Al2O3 on 4H-SiC(0001), model's 5 O atoms bonded to four Al in the amorphous Al2O3 in a stack / PBEsol on HSE06 geometries (remark: atoms' shifts narrowly missed their lab check; one small model of the interface) / average initial-state binding-energy shift ΔEB of the O 1s level from its mean in the interior of the amorphous Al₂O₃: 0.05 eV / lowest value of the initial-state O 1s core-level shift (CLS) with the mean line inside the a-Al₂O₃ layer taken as zero: -0.19 eV / highest initial-state contribution to the oxygen 1s binding-energy shift relative to the mean line inside the a-Al₂O₃: 0.19 eV
cubic diamond (carbon), substitutional Ir atom / r2SCAN / net atomic charge of Ir from Bader analysis, defect charge state +1: 0.66 e / net atomic charge of Ir from Bader analysis, defect charge state 0: 0.57 e / net atomic charge of Ir from Bader analysis, defect charge state -1: 0.51 e
an adlayer of Cp on Mo/N-terminated β-Mo2N(001), 1.62 nm² cell / RPBE//rev-vdW-DF2 (remark: not checked against measurements; a forced packing, past saturation; the program warned about an electronic state) / mean formation energy per adsorbate at 4.3 per nm², against CH₄(g) and H₂(g): 6.76 eV / mean formation energy per adsorbate at 5.6 per nm², against CH₄(g) and H₂(g): 7.49 eV
one W atom on free-standing pristine monolayer 1H-WSe₂, at 2% biaxial tension / RPBE on r2SCAN+rVV10 geometries (remark: the same calculation in r2SCAN+rVV10 missed its lab check; a lower state that displaces an atom of the sheet isn't counted) / E_bind at the most favourable binding site, free-atom reference, positive when bound: 2.92 eV
a-Si₃N₄ surface bearing 4.3 NH₂ groups and 4.3 NH groups per nm², reaction N-H* + Hf(OtBu)4 → N-Hf(OtBu)3* + tBuOH (Hf(OtBu)4 = tetrakis(tert-butoxo)hafnium) at a full inhibitor layer of butanal (bound by butanal → C4H8O*; 0.9 per nm²), cell footprint 1.16 nm² / HSE06-D3(BJ)//r2SCAN+rVV10 (remark: not checked against measurements; an unconfirmed saddle; crowded by its periodic images; its edge-sharing tetrahedra may be unusually reactive; one patch of a glass that a learned potential made; the slab has a lower form) / barrier height measured from the adsorbed state: 0.71 eV
pseudomorphic Hf on W(100), 2 monolayers / r2SCAN+rVV10 (remark: the slab's magnetism may be an artefact) / electronic work function (EWF): 4.23 eV / shortest bond from the contact layer to a substrate W atom: 2.89 Å / Bader partial charge per atom in the first layer: 0.88 e / unsigned Hirshfeld spin moment per atom in the outermost layer: 0.59 μ_B / surface-layer d-band centre with respect to the Fermi level: 1.90 eV
gaseous SnHEt2, name: diethylhydridotin / ωB97X-D3(BJ) / zero-point energy correction: 3.721 eV
layered hexagonal (held flat) AlN with Li on 4.17% of the cation sites and V on 4.17% of the cation sites, stress-free, one quasi-random Al44Li2V2N48 cell / r2SCAN+rVV10 (remark: not checked against measurements) / E − Ewz: 159.9 meV per formula unit
gas-phase reaction [InHCl2]2 → 2 InHCl2 / a collision-limit estimate on CCSD(T)//PBE0-D3(BJ) (remark: not checked against measurements) / maximum possible log10 k∞ at 200 °C, k∞ in s⁻¹: 4.3 / maximum possible log10 k∞ at 300 °C, k∞ in s⁻¹: 6.8 / maximum possible log10 k∞ at 400 °C, k∞ in s⁻¹: 8.5
amorphous In-Ga-Zn-O (In:Ga:Zn = 5:1:3), O atom (bonded to 3 In and 1 Zn; 3.70 Å from the defect) at interstitial H (charge -1; as H on metal; nearest metals In at 2.0 Å, In at 2.0 Å, Zn at 2.4 Å, Zn at 2.8 Å and In at 3.6 Å) / HSE06 on r2SCAN geometries (remark: such values missed their lab check; a learned potential made the glass; usually not the lowest form at this charge; the sign means little, as η is near 1) / nuclear quadrupole coupling constant C_Q of ¹⁷O: -2.40 MHz
RuSi growth by thermal ALD on CsCl-type RuSi(110) with Ru/Si termination (RuH₂(PF₃)₄ pulsed first, SiCl₄ second, H₂ third), doses: 10 Pa for 2 s then 100 Pa for 10 s then 100 Pa for 10 s, with 5 s purges / a mean-field microkinetic model on rev-vdW-DF2 (worse than guessing on published processes) (remark: this model missed its lab check; growth from the precursor alone may be false; unlimited, CVD-like growth from an endless supply of gas, off the film's composition; not yet steady) / net growth per cycle (GPC) of Ru at 200 °C: 0.70 atoms/nm² / net growth per cycle (GPC) of Si at 200 °C: 1.1 atoms/nm²
alpha-Al2O3 (R-3c), As on Al's site, charge +1, spin 1/2, about C3 symmetry, nucleus: Al with 6 O at 1.83 to 1.98 Å, 3.53 Å from the atom with the most spin, mean of 3 alike / DD-PBE0 on HSE06 geometries (remark: this charge is never the stable one) / ²⁷Al nuclear quadrupole coupling constant (NQCC): 2.80 MHz / Voronoi spin population of the atom: 0.002 electrons